With optB86b-vdW, we obtain for UB4 (space group P4/mbm) a U spin magnetic moment ms of 0.00 Bohr magnetons.
With optB86b-vdW, we obtain for UAs2 (space group P4/nmm) a U spin magnetic moment ms of 1.46 Bohr magnetons. Experimentally, UAs2 (P4/nmm) has an ordered moment of 1.61 μB (for U, neutron diffraction).